DFT results

With BEEF-vdW, we obtain for ordered CsCaP₀.₅As₀.₅ [P2₁/m] (remark: doubtful: it includes the strain energy of another functional's geometry) an energy relative to the P4mm order of -0.741 meV/atom.